We ran r2SCAN on La$_{2}$ZnRhO$_{6}$ [P2$_{1}$/c] and found that its elongation of the Wulff polyhedron is 1.05, its Wulff shape flatness is 1.01, its proportion of the equilibrium particle surface occupied by the dominant facet type is 24 %, its area-weighted mean surface energy from the Wulff construction is 1.31 J/m^2, its energy of formation of a 5 nm nanocrystal is -2.375 eV per atom and its Wulff crystal sphericity is 0.95.